Within r²SCAN+U, NiVO4 in Imma is found to have a gap slope with pressure of 1.9 meV/GPa, a computed gap slope with log volume of -0.25 eV, a computed least direct gap slope with log volume of -0.47 eV, a log moment slope with log volume of 1.13 and a hydrostatic bulk modulus of 134 GPa.
ZnCoMnF6 in P-31c was studied in r²SCAN+U, where its gap slope with pressure equals -17.8 meV/GPa, its computed gap slope with log volume equals 1.68 eV, its computed least direct gap slope with log volume equals 1.68 eV, its log moment slope with log volume equals 0.05 and its hydrostatic bulk modulus equals 94.3 GPa.
Within r²SCAN+U, BaCaCo2Fe2O7 in P1 is found to have a gap slope with pressure of -20.5 meV/GPa, a computed gap slope with log volume of 2.07 eV, a computed least direct gap slope with log volume of 1.89 eV, a log moment slope with log volume of 0.11 and a hydrostatic bulk modulus of 101 GPa.
Within r²SCAN, K3DyV2O8 in P-3m1 (remark: 4f levels left out) is found to have a gap slope with pressure of 8.4 meV/GPa, a computed gap slope with log volume of -0.41 eV, a computed least direct gap slope with log volume of -0.38 eV and a hydrostatic bulk modulus of 48.8 GPa.